{"compound": "Ti2TaGe", "space_group": "P4/mmm", "method": "PET-MAD-S 1.6 (machine-learned potential)", "Voigt–Reuss–Hill shear modulus [GPa]": 46.91, "modulus of elasticity (Hill average) [GPa]": 126.0, "C11 [GPa]": 161.9, "C12 [GPa]": 134.0, "C13 [GPa]": 101.2, "C33 [GPa]": 207.8}
{"compound": "rock-salt HfN", "space_group": "Fm-3m", "system": "substitutional rhenium on the hafnium site, 1/16 substitution", "method": "r2SCAN+SOC", "remark": "doubtful: it includes the strain energy of another functional's geometry", "substitution energy E_sub [eV]": 4.91}
{"compound": "Rb2LiAlH6", "space_group": "P-3m1", "system": "neutral fluorine interstitial, 60-atom supercell", "method": "r2SCAN+D3(BJ)-ATM", "net spin magnetisation per cell [μ_B]": 1, "highest spin moment of any atom [μ_B]": 0.040}
{"compound": "Ca2ZrPbO6", "space_group": "R3", "method": "DFT-PBEsol", "average electronic part of the relative permittivity": 5.062, "static refractive index n(0) averaged over directions": 2.250, "extraordinary minus ordinary refractive index": -0.036}
{"compound": "Ba2Sr6Au", "space_group": "Fm-3m", "method": "PET-OMat-S (machine-learned potential)", "remark": "without LO-TO splitting", "maximum zone-center phonon frequency (no LO-TO splitting) [cm-1]": 114}
{"compound": "VO3", "space_group": "C2/m", "system": "substitutional phosphorus on the oxygen site (site 3 of 6), 8.33% P-doped", "method": "r2SCAN+D3(BJ)", "net spin magnetisation per cell [μ_B]": 3, "highest spin moment of any atom [μ_B]": 1.065}
{"compound": "Fr4K2ICl5", "space_group": "P-3m1", "method": "PET-MAD-S 1.6 (machine-learned potential)", "C44 [GPa]": 7.57, "highest zone-center phonon frequency of the computed cell [cm-1]": 154.5, "formation energy referenced to the P-3m1 phases of Fr2KI3 and Fr2KCl3 [meV per atom]": 8.862, "νH": 0.320, "aggregate compressional wave velocity VP [km s⁻¹]": 2.238, "transverse acoustic velocity vT in polycrystalline form [km s⁻¹]": 1.151}
{"compound": "GaAlAsSb(100) surface", "space_group": "Pmm2", "system": "d_slab = 18.8 Å", "method": "HISS", "remark": "doubtful: it includes the strain energy of another functional's geometry", "surface formation energy [J/m^2]": 0.71}
{"compound": "IrGe(100) surface", "space_group": "Pnma", "system": "d_slab = 13.9 Å", "method": "DFT-r2SCAN", "surface formation energy [J/m^2]": 2.23}
{"compound": "Ti3Fe2Ga", "space_group": "P4/mmm", "system": "(110) surface, 8.2 Å film", "method": "DFT-r2SCAN", "surface formation energy [J/m^2]": 2.12}
{"compound": "Zr2SnSiTe2", "space_group": "P-4m2", "method": "DFT-r2SCAN", "unit-cell parameter a [Å]": 3.940, "unit-cell parameter c [Å]": 8.825}
{"compound": "AgCu3(001) surface", "space_group": "P4/nmm", "system": "d_slab = 13.7 Å", "method": "EAM (force field)", "surface formation energy [J/m^2]": 0.93}
{"compound": "Pd3Ag4(010) surface", "space_group": "Immm", "system": "d_slab = 4.0 Å", "method": "DFT-HSE06", "remark": "doubtful: it includes the strain energy of another functional's geometry", "surface formation energy [J/m^2]": 1.14}
{"compound": "MgSc2Hf(110) surface", "space_group": "P4/mmm", "system": "d_slab = 9.0 Å", "method": "DFT-r2SCAN", "average distance from each atom to its closest neighbor [Å]": 3.035, "slab thickness d between the centres of the outermost atoms [Å]": 6.835, "minimum atomic pair distance r_min [Å]": 2.947}
{"compound": "CuTeSeCl", "space_group": "P21/c", "system": "sheet, 1 layer", "method": "DFT (LDA)", "harmonic mean of the directional hole effective masses [mₑ]": 0.836}
{"compound": "Ba2AuO4(001) surface", "space_group": "I4/mmm", "system": "d_slab = 6.4 Å", "method": "MACE-MPA-0 (machine-learned potential)", "surface formation energy [J/m^2]": 0.49}
{"compound": "RhPt5Pd4(101) surface", "space_group": "P4/mmm", "system": "d_slab = 10.9 Å", "method": "DFT-r2SCAN", "work function Φ [eV]": 4.98}
{"compound": "Zr4PtSi(101) surface", "space_group": "P4/mcc", "system": "d_slab = 6.2 Å", "method": "DFT-r2SCAN", "surface formation energy [J/m^2]": 1.90}
{"compound": "Ca3RhIn3Ge2", "space_group": "P-62m", "method": "WC", "near-Fermi-level density of states (DOS, window half-width ≈ 0.2 eV) [states/eV per atom]": 0.605}
{"compound": "CoPt2Cu4(100) surface", "space_group": "Immm", "system": "d_slab = 5.3 Å", "method": "WC", "magnetization M [Bohr magnetons per atom]": 0.31}
{"compound": "BiNO4", "space_group": "Aem2", "method": "HISS+SOC", "calculated direct gap Eg,dir [eV]": 4.507}
{"compound": "BiSbSe3", "system": "2D sheet", "method": "DFT-r2SCAN", "CBM effective mass [mₑ]": 0.13}
{"compound": "TaVAl6", "space_group": "P4/mmm", "method": "M06-SX", "near-Fermi-level density of states (DOS, window half-width ≈ 0.4 eV) [states/eV per atom]": 0.082}
{"compound": "Y2ZnAl", "space_group": "Amm2", "system": "neutral zinc-on-aluminum antisite, 24-atom supercell", "method": "DFT-HSE06", "near-Fermi-level density of states (DOS, window half-width ≈ 0.4 eV) [states/eV per atom]": 0.720}
{"compound": "CaZn(101) surface", "space_group": "Pm-3m", "system": "d_slab = 10.2 Å", "method": "DFT-HSE06", "work function Φ [eV]": 3.10}
{"compound": "Ti2V2Mn(101) surface", "space_group": "I4/mmm", "system": "d_slab = 11.8 Å", "method": "optPBE-vdW", "near-Fermi-level density of states (DOS, window half-width ≈ 0.2 eV) [states/eV per atom]": 1.259}
{"compound": "Sb4Sc3BiSe6Te6", "space_group": "Pm", "method": "r2SCAN+D3(BJ)", "harmonic mean of the directional hole effective masses [mₑ]": 0.794, "formation energy referenced to the R3m phases of Sb2Sc2Se3Te3 and Sb2Bi2Se3Te3 [meV per atom]": 12.55}
{"compound": "Sn2MnTe4(100) surface", "space_group": "C2/m", "system": "d_slab = 13.5 Å", "method": "DFT-HSE06", "calculated bandgap energy [eV]": 0.00}
{"compound": "Mg2Cd2Se3Te", "space_group": "Cm", "system": "neutral cadmium interstitial, 32-atom supercell", "method": "B3LYP", "remark": "doubtful", "calculated largest energy gap near the Fermi level [eV]": 1.329}
{"compound": "Ta4HfV3C6", "space_group": "P1", "method": "SevenNet-l3i5 (machine-learned potential)", "Voigt–Reuss–Hill shear modulus [GPa]": 97.45, "modulus of elasticity (Hill average) [GPa]": 256.5, "highest zone-center phonon frequency of the computed cell [cm-1]": 717.1, "formation energy referenced to the C2/m phases of Ta2V2C3 and Ta2Hf2C3 [meV per atom]": 40.78, "νH": 0.316, "aggregate compressional wave velocity VP [km s⁻¹]": 5.682}
{"compound": "rutile VO2", "space_group": "P42/mnm", "system": "substitutional bromine on the oxygen site, 1/16 substitution", "method": "DFT (LDA)", "near-Fermi-level density of states (DOS, window half-width ≈ 0.4 eV) [states/eV per atom]": 0.509, "spin polarization ratio near the Fermi energy [%]": 68.43, "net spin magnetisation per cell [μ_B]": 8.682, "highest spin moment of any atom [μ_B]": 1.277}
{"compound": "RuP3", "space_group": "P-1", "method": "HSEsol", "calculated direct gap Eg,dir [eV]": 2.068}